Calculated properties

According to DD-r2SCAN, an oxygen–silicon divacancy in HfSiO4 in I4_1/amd (lowest-energy configuration for each charge state) (remark: the supercell may bias an open shell's anisotropy; not checked against measurements) has a lowest diagonal component of the elastic dipole tensor in its principal axes, for charge state -3 and a Fermi level at the valence band edge (positive if it swells the crystal) of 9.3 eV, an intermediate principal value of the elastic dipole tensor (positive = expansive) for charge state -3, Fermi level at the VBM of 10.3 eV and a maximum principal elastic dipole, charge -3, E_F − E_VBM = 0 (positive for expansion) of 19.5 eV.
According to one-shot HSE06 on r2SCAN+rVV10 orbitals and geometries, a vacuum-separated HfO2 (100) slab containing 6 cation layers and constructed from the monoclinic structure (space group P21/c) (NH3 coverage of 1 per 27 Å² on each side) (remark: not checked against measurements; sensitive to the arrangement of H) has a change in ionization potential relative to the bare film (from the bulk VBM, averaged over both surfaces) of -2.08 eV.
According to TASK on r2SCAN geometries, heavily Bi-doped 4H-SiC (P6_3mc) with 2.78% substitution on the Si sublattice (1.3×10²¹ cm⁻³) (neutral dopant in a periodic supercell, quasi-cubic site with 4 C neighbors, undoped r2SCAN lattice parameters, 3m site symmetry, without SOC) (remark: not checked against measurements; another form is close in energy, and other methods may prefer it; its carriers are neither clearly free nor bound) has a mean energy of the Bi s level in the conduction band (above the valence band edge) of 2.96 eV, a bottom of the Bi s level in the conduction band (above the valence band edge) of 2.66 eV, a top of the Bi s level in the conduction band (above the valence band edge) of 3.37 eV, a filling of the Bi s level in the conduction band of 47 % and a share on Bi of the Bi s level in the conduction band of 30 %.
According to DD-r2SCAN + one-dimensional multiphonon theory with HSE06 coupling, S substituting for O in monoclinic ZrO2 in P2_1/c (3-coordinate O site, mean O–Zr bond length 2.09 Å, spin-only moments 0 μB (charge +4) and 1 μB (charge +3)) (remark: it has rearranged away from the named sites; one charge is never the lowest (negative U); a lower electronic state was found; one vibration describes it poorly; the host also self-traps holes; the repulsion is overstated; depends on where the coupling is taken; such values missed their lab check badly, and real capture can be far faster) has a direct NMP hole capture cross section, 300 K, charge state +3 of 1.1e-21 cm².
At the r2SCAN+rVV10 level, the band of the O-H stretch of hydrogen-bonded OH bonded to Si (the higher in wavenumber of 2 such; one mode per cell) at the reacting site after the step O-SiH3* + H2O → O-SiH2(OH)* + H2 (earlier: SiH3(NiPr2) binds at O-H and loses NiPr2 as HNiPr2) on α-cristobalite SiO2(101) with 4.9 single silanols per nm² (1.6 nm² cell) (remark: such values missed their lab check in r2SCAN+rVV10; the product may have lower forms; rough for a hydrogen-bonded group) shows a 0→1 transition wavenumber (Morse oscillator estimate) of 3387 cm^-1.
According to HSE06 ΔSCF, an N atom (bonded to 3 Si at 1.72 to 1.91 Å; 1.9 Å from the defect's centre; 5.0 Å into the amorphous Si3N4 from the interface) at a Si dangling bond (backed by three N) (charge -1; 6.9 Å into the amorphous Si3N4 from the interface) in a stack of SiO2 over Si3N4 (remark: atoms' shifts narrowly missed their lab check; one small model of the interface) has a N 1s core-level shift with respect to the mean binding energy in the interior of a-Si3N4 without the defect of -1.21 eV.
According to optB88-vdW//rev-vdW-DF2, a cyclo[CH2CH2CH2CH2CH2CH2CH2CH] adsorbate on IrSi(011) with Si termination (axes b < a < c) (remark: the same calculation in rev-vdW-DF2 missed its lab check) has a reaction energy of formation from gaseous CH4 and gaseous H2 of 4.73 eV.
At the scalar-relativistic r2SCAN level, an isolated system of one neutral sodium atom and one neutral tellurium atom (lowest electronic state found, positive when Te carries the partial positive charge) (remark: the basis may hold a barely bound electron too tightly) shows a dipole moment at R = 0.2 Å of -1.96 D and a dipole moment at R = 0.4 Å of 0.74 D.
According to rev-vdW-DF2//r2SCAN+rVV10, the reaction In(CH3)2* → InCH3* + CH3* (decomposition of an adsorbed fragment; the group's CH3 moves to a surface Ge atom that is three or more bonds from its site, and its In atom bonds to a surface Ge atom that is two bonds from its site) at the two atoms of one dimer (Ge-In(CH3)2 and Ge-CH3) on otherwise bare Si(001)-2×1 with a single-atomic-layer Ge termination (slab model with a 2.36 nm² lateral cell) (remark: r2SCAN+rVV10 missed its lab check on barriers; a state with two lone dangling bonds may have a lower, spin-polarized form) has a barrier height of 0.14 eV.
According to transition-state theory on r2SCAN+rVV10, the reaction [C6H6N]* + Hf(NMe2)4 → NMe2* + [C6H6N]Hf(NMe2)3 (Hf(NMe2)4 = tetrakis(dimethylamido)hafnium) at a full inhibitor layer of aniline (bound by aniline + OH* → C6H6N* + H2O; 4.3 per nm²), less one molecule per cell, on a-InGaZnO4 with a surface OH coverage of 6.9 per nm² (supercell area 1.16 nm², p_gas = 10 Pa) (remark: not checked against measurements; may be too low, as electrons probably enter the slab's coarsely sampled conduction band; one patch of a glass that a learned potential made; the slab has a lower form; with estimated vibrations) has a lg(r_net / s⁻¹) per site, competing pathways excluded, T = 150 °C of -26.6, a lg(r_net / s⁻¹) per site, competing pathways excluded, T = 250 °C of -22.8 and a lg(r_net / s⁻¹) per site, competing pathways excluded, T = 350 °C of -20.1.
At the HSE06 hybrid DFT level, interstitial H near the interface of amorphous SiO2 on amorphous InGaZnO4 (4.0 Å into the amorphous InGaZnO4 from interface 2, bonded to 1 O at charge +1, bonded to 1 Ga at charge -1) (remark: one site in one model; its depth differs with its charge) shows an integrated spin density in charge state +1 of 0.00 μB, a closest-neighbor bond length of the H atom, to O, charge state +1 of 1.012 Å and a net atomic charge on the H atom from IAO population analysis, charge state +1 of 0.35 e.
According to ωB97X-D3(BJ), the reactant complex of the gas-phase reaction HfCpCl3 + Si(OH)3(Si(OH)3) → Hf(Si(OH)3)CpCl2 + SiCl(OH)3 (singlet; second reactant: a molecular model of an oxygen vacancy, which is an Si-Si bond; surface modeled: silica) has a ΔS(298 K, 1 bar) relative to separated reactants of -232.2 J/(mol K), a hafnium–oxygen interatomic distance (shorter additional reactant–reactant bond) of 2.31 Å, a Hf-O Mayer bond index for the shorter of the additional bonds between the reactant fragments of 0.40, a Hf–O bond length for the longer additional bond between the two reactants of 2.34 Å, a Hf–O Mayer bond order (longer extra bond linking the reactants) of 0.33 and a Hirshfeld partial charge summed over the first reactant's atoms of -0.21 e.
According to rev-vdW-DF2 on r2SCAN+rVV10 geometries, the reaction Si-OH + NH3 → Si-NH2 + H2O of one molecule with one Si-OH bond in amorphous SiO2 with one OH group per six Si atoms (Si36O75H6 model) (one 1.61 Å bond chosen for a low-energy saddle point, first coordination shell 4 O around the attacked Si and 1 H + 1 Si around the leaving O, whose bond angle is 131°) (remark: the same calculation in r2SCAN+rVV10 missed its lab check on reaction energies; the glass is a bond-switching model) has a net reaction energy (zero at infinitely separated molecule and glass, byproduct evolved as free gas, exothermic negative) of 0.63 eV.
At the r2SCAN on HSE06 geometries level, P substituting for Si paired with P substituting for Si in β-Si3N4 (charge -1, spin 1/2, about C1 symmetry, nucleus: Si with 4 N at 1.73 to 1.75 Å, 2.88 Å from the atom with the most spin) (remark: this charge is never the stable one; the isotropic part lacks core polarization) shows an isotropic hyperfine interaction with the ²⁹Si nucleus of -33.2 MHz and a ²⁹Si anisotropic hyperfine parameter b (with A∥ = a + 2b) of -2.33 MHz.
According to r2SCAN+rVV10, a vacuum-separated Hf0.5Zr0.5O2 (111) slab containing 5 cation layers and constructed from the monoclinic structure (space group P21/c) (alternately stacked Hf and Zr planes, NH replacing O at a coverage of 4 per 49 Å² cell on each face) (remark: not checked against measurements; sensitive to the arrangement of H) has an effective co-ordination number of cation layer 1, counting inwards from the face whose vacuum level is higher of 5.5, an effective co-ordination number of cation layer 2, counting inwards from the face whose vacuum level is higher of 6.8, an effective co-ordination number of cation layer 3, counting inwards from the face whose vacuum level is higher of 6.7, an effective co-ordination number of cation layer 4, counting inwards from the face whose vacuum level is higher of 6.8 and an effective co-ordination number of cation layer 5, counting inwards from the face whose vacuum level is higher of 5.6.
At the B2GP-PLYP-D3(BJ)//ωB97X-D3(BJ) level, the gas-phase dissociation HfCpBr → HfCp + Br (remark: not checked against measurements; a ground state's spin is unsure; spin-contaminated) shows an energy required to break the bond at T = 0 K of 4.88 eV.
At the r2SCAN+rVV10//rev-vdW-DF2 level, CCCCC adsorption on Ni-terminated δ-Ni2Si(100), axes ordered b < a < c (remark: the same calculation in rev-vdW-DF2 missed its lab check) shows a reaction energy of formation from gaseous CH4 and gaseous H2 of 10.64 eV.
According to HSE06 hybrid DFT, Ge on In's site beside a vacancy of Se in free-standing monolayer InSe has a highest accessible stable charge state q of 1 e and a most negative stable charge state of -1 e.
According to HSE06-D3(BJ)//r2SCAN+rVV10, the reaction BH3(g) → BH2* + H* (dissociative adsorption; BH2 goes to the Si atom and H to the P atom) at the two atoms of one dimer (bare Si and bare P) on clean Si(001)-(2×1) (slab model with a 2.36 nm² lateral cell) (remark: r2SCAN+rVV10 missed its lab check on barriers; a lower path may exist; its electronic state is in doubt) has an activation barrier relative to the adsorbed state of 1.09 eV, a saddle-point energy relative to the separated reactants of -0.63 eV and a backward reaction barrier of 0.54 eV.
At the DD-RSH-CAM level, W on Al's site in GaAl7N8 in Cm (an ordered alloy, on the 4b site with 4 N neighbours at a mean 1.89 Å) shows a d_NN(W–N) at q = +3 of 1.85 Å, a displacement of W from the lattice site in charge state +3 of 0.03 Å, a d_NN(W–N) at q = +2 of 1.89 Å, a displacement of W from the lattice site in charge state +2 of 0.10 Å, a d_NN(W–N) at q = +1 of 1.97 Å and a displacement of W from the lattice site in charge state +1 of 0.18 Å.
At the DFT-LDA level, Hf0.25Zr0.75O2 in the monoclinic P21/c structure with 1.56% O-site vacancies, uncompensated (fully relaxed Zr24Hf8O63 supercell, one special quasi-random structure) (remark: not checked against measurements) shows a calculated band-gap energy (counting any defect levels) of 1.2 eV.
According to rev-vdW-DF2, the band of the rock of CH3 bonded to N (mixed with the rock of CH3 bonded to C; the lower in wavenumber of 2 such; 6 modes per cell) at the reacting site after the step Si-H* + Hf(NEtMe)4 → Si-Hf(NEtMe)3* + HNEtMe on Si(111), with one H on each top Si atom (1.2 nm² cell) (remark: the product may have lower forms) has an intensity-weighted average harmonic wavenumber of 1077 cm^-1.
At the r2SCAN meta-GGA level, the bcc Mo(110) / D023 Al3Zr(114) junction (listed from the bottom up, matched at 16:2 surface cells, strained by up to 1.9%, each crystal's close-packed rows turned from the last one's by 15°) (remark: this method missed its lab check; an idealized interface) shows a work of adhesion between bottom Mo and top Al3Zr of 3.53 J m⁻².
At the r2SCAN meta-GGA level, cleavage along the (110) plane of TaC in Fm-3m (cleaved between atomic layers 1.58 Å apart, each surface terminated by both Ta and C) (remark: not checked against measurements; may depend on the slab's thickness; r2SCAN probably overstates the clean faces' magnetism) shows a work of cleavage into two relaxed (1×1) surfaces of 6.90 J m⁻².